Simulation summary

B3LYP-D4/C-PCM predicts that the fifth transition state in the aqueous cleavage of the Hf-N bond of Hf(NH2)3-NHHf(NH2)3 (a cluster model of a nitrogen-rich nitride of Hf) by H3PO4 (3 further explicit waters, etchant at 1 mol/L, a path on which the metal first binds the new group; at this point: Hf-N breaks) has a d(Hf–N) for the bond to the leaving group of 3.520 Å and a modulus of the imaginary frequency ω_i of 58 cm⁻¹.

ωB97X-D3(BJ) gives the gas-phase reaction HfCpCl3 + Si(NH2)4 → Hf(NHSi(NH2)3)CpCl2 + HCl (second reactant: a molecular model of an amino group; surface modeled: silicon nitride) (remark: the new group bends back onto the metal, which a surface may not allow) a Hf–N internuclear separation for the new bond in the first-listed product of 2.07 Å, a first-product Mayer bond order for the newly created Hf–N bond of 1.00 and a Hirshfeld atomic charge of hafnium in product 1 of 0.57 e.

ωB97X-D3(BJ) gives the gas-phase reaction Hf(CH3CH2NCH3)4 + SiH3OH → Hf(CH3CH2NCH3)3(OSiH3) + CH3CH2NHCH3 (second reactant: a molecular model of a lone silanol, in its smallest model; surface modeled: silica) a Hf–N interatomic distance for the bond that reacts in the first reactant of 2.06 Å, a Mayer bond index for the Hf-N bond that reacts in the first reactant of 1.04, a Hirshfeld charge q_Hf in reactant 1 of 0.68 e, a reacting H-O bond distance in reactant 2 of 0.96 Å and a BO_Mayer(H–O) of the reacting bond in reactant 2 of 0.94.

ωB97X-D3(BJ) gives the gas-phase reaction HfCl4 + SiH3NHSiH3 → Hf(N(SiH3)2)Cl3 + HCl (second reactant: a molecular model of an imide bridge; surface modeled: silicon nitride) a Hf–N internuclear separation for the new bond in the first-listed product of 2.01 Å, a first-product Mayer bond order for the newly created Hf–N bond of 1.04, a Hirshfeld atomic charge of hafnium in product 1 of 0.66 e, a length of the newly formed H–Cl bond in the second product of 1.28 Å and a Mayer bond order of the new H-Cl bond in the second product of 0.99.

ωB97X-D3(BJ) gives the gas-phase reaction HfCpCl3 + cyclo[NHSiH2NHSiH2] → Hf(cyclo[NSiH2NHSiH2])Cl3 + CpH (second reactant: a molecular model of a silazane ring of two Si; surface modeled: silicon nitride) a Hf–N internuclear separation for the new bond in the first-listed product of 1.97 Å, a first-product Mayer bond order for the newly created Hf–N bond of 1.16, a Hirshfeld atomic charge of hafnium in product 1 of 0.70 e, a length of the newly formed H–C bond in the second product of 1.11 Å and a Mayer bond order of the new H-C bond in the second product of 0.92.

ωB97X-D3(BJ) gives the gas-phase reaction Hf(CH3O)(MeCp)2(CH3) + cyclo[NHSiH2NHSiH2] → Hf(cyclo[NSiH2NHSiH2])(CH3O)(MeCp)2 + CH4 (second reactant: a molecular model of a silazane ring of two Si; surface modeled: silicon nitride) a Hf–N internuclear separation for the new bond in the first-listed product of 2.07 Å, a first-product Mayer bond order for the newly created Hf–N bond of 0.91, a Hirshfeld atomic charge of hafnium in product 1 of 0.61 e, a length of the newly formed H–C bond in the second product of 1.10 Å and a Mayer bond order of the new H-C bond in the second product of 1.00.

ωB97X-D3(BJ) predicts that the gas-phase reaction Hf(N(CH3)2)3Cp + Si(OH)(NH2)3 → Hf(OSi(NH2)3)(N(CH3)2)2Cp + HN(CH3)2 (second reactant: a molecular model of a silanol on nitride; surface modeled: silicon nitride) has a Hf–N interatomic distance for the bond that reacts in the first reactant of 2.05 Å, a Mayer bond index for the Hf-N bond that reacts in the first reactant of 1.04, a Hirshfeld charge q_Hf in reactant 1 of 0.63 e, a reacting H-O bond distance in reactant 2 of 0.96 Å and a BO_Mayer(H–O) of the reacting bond in reactant 2 of 0.94.

ωB97X-D3(BJ) gives the gas-phase reaction HfCl4 + cyclo[NHSiH2NHSiH2] → Hf(cyclo[NSiH2NHSiH2])Cl3 + HCl (second reactant: a molecular model of a silazane ring of two Si; surface modeled: silicon nitride) a Hf–N internuclear separation for the new bond in the first-listed product of 1.97 Å, a first-product Mayer bond order for the newly created Hf–N bond of 1.16, a Hirshfeld atomic charge of hafnium in product 1 of 0.70 e, a length of the newly formed H–Cl bond in the second product of 1.28 Å and a Mayer bond order of the new H-Cl bond in the second product of 0.99.

ωB97X-D3(BJ) predicts that gaseous Hf(NMe2)(OH)2 (name: (dimethylamido)dihydroxohafnium) has a distance between Hf and N of 2.029 Å, a centre-to-ligand Hf–O distance of 1.940 Å, an angle between the Hf–N and Hf–O bonds of 115 deg and an angle between two Hf–O bonds of 130 deg.

ωB97X-D3(BJ) predicts that the gas-phase reaction HfCpCl3 + Si(NH2)4 → Hf(NHSi(NH2)3)Cl3 + CpH (second reactant: a molecular model of an amino group; surface modeled: silicon nitride) (remark: the new group bends back onto the metal, which a surface may not allow) has a Hf–N internuclear separation for the new bond in the first-listed product of 2.04 Å, a first-product Mayer bond order for the newly created Hf–N bond of 1.06 and a Hirshfeld atomic charge of hafnium in product 1 of 0.63 e.

ωB97X-D3(BJ) gives the gas-phase reaction Hf(CH3O)(MeCp)2(CH3) + Si(NH2)4 → Hf(NHSi(NH2)3)(CH3O)(MeCp)(CH3) + MeCpH (second reactant: a molecular model of an amino group; surface modeled: silicon nitride; MeCpH: 1-methylcyclopentadiene) (remark: the new group bends back onto the metal, which a surface may not allow) a Hf–N internuclear separation for the new bond in the first-listed product of 2.11 Å, a first-product Mayer bond order for the newly created Hf–N bond of 0.91 and a Hirshfeld atomic charge of hafnium in product 1 of 0.62 e.

ωB97X-D3(BJ) predicts that the transition state of the gas-phase reaction Hf(N(CH3)2)3Cp + SiH3OH → Hf(N(CH3)2)2(OSiH3)Cp + HN(CH3)2 (singlet path; second reactant: a molecular model of a lone silanol, in its smallest model; surface modeled: silica) has a breaking Hf–N bond length of 2.14 Å, a Mayer bond order for the Hf-N bond being cleaved of 0.78, a breaking H–O bond length of 1.01 Å, a Mayer bond order for the H-O bond being cleaved of 0.78, a Hf-O distance (forming bond) of 2.70 Å and a Mayer bond order of the forming Hf-O bond of 0.25.

B3LYP-D4/C-PCM gives the first transition state in the aqueous cleavage of the Hf-N bond of Hf(OH)3-NHHf(OH)3 (a cluster model of the oxidised surface of a nitride of Hf) by HCl (3 further explicit waters, etchant at 1 mol/L, its parts already together, a path on which the metal first binds the new group; at this point: Hf-Cl forms) a d(Hf–N) for the bond to the leaving group of 2.226 Å, a modulus of the imaginary frequency ω_i of 34 cm⁻¹, a Hf-Cl distance (forming bond) of 3.294 Å and an angle θ between the incipient bond and the bond to the leaving group (LG) of 115 deg.

ωB97X-D3(BJ) gives the product complex of the gas-phase reaction Hf(N(CH3)2)3Cp + C6H5OH → Hf(OC6H5)(N(CH3)2)2Cp + HN(CH3)2 (singlet; second reactant: a molecular model of a phenolic hydroxyl; surface modeled: an oxidised carbon mask, or a resist) a Hf-N bond length (bond that breaks during the reaction) of 2.51 Å, a Hf-N Mayer bond order (bond broken by the reaction) of 0.29, a H-O bond length (bond that breaks during the reaction) of 2.56 Å, a H-O Mayer bond order (bond broken by the reaction) of 0.00, a distance between the Hf and O atoms that become bonded in the reaction of 2.04 Å and a Mayer bond order of the new Hf–O bond made by the reaction of 0.78.

ωB97X-D3(BJ) predicts that the gas-phase reaction Hf(N(CH3)2)4 + cyclo[NHSiH2NHSiH2] → Hf(cyclo[NSiH2NHSiH2])(N(CH3)2)3 + HN(CH3)2 (second reactant: a molecular model of a silazane ring of two Si; surface modeled: silicon nitride) has a Hf–N internuclear separation for the new bond in the first-listed product of 2.07 Å, a first-product Mayer bond order for the newly created Hf–N bond of 0.97, a Hirshfeld atomic charge of hafnium in product 1 of 0.72 e, a length of the newly formed H–N bond in the second product of 1.01 Å and a Mayer bond order of the new H-N bond in the second product of 0.98.